Computed values

adsorbed SiH₂Cl₂ on bare Ti(0001), coverage 0.84 per nm², reacted: split into SiH (on Ti), H (on Ti) and 2 × Cl (on Ti), 1 Si-H and 2 Si-Cl bonds opened / vdW-DF2 (remark: the same calculation in r2SCAN+rVV10 missed its lab check) / reactive adsorption energy E_ads vs. gas-phase adsorbate (more negative = stronger binding): -5.65 eV
pair of neutral Li and Nb atoms in vacuum, most stable electronic state found, E = 0 for the dissociated atoms / scalar-relativistic Hartree-Fock (remark: not checked against measurements) / interaction energy at a separation of 1.4 Å: 7.169 eV / interaction energy at a separation of 1.5 Å: 5.124 eV / interaction energy at a separation of 1.6 Å: 3.668 eV / interaction energy at a separation of 1.8 Å: 1.874 eV / interaction energy at a separation of 2 Å: 0.942 eV / interaction energy at a separation of 2.2 Å: 0.486 eV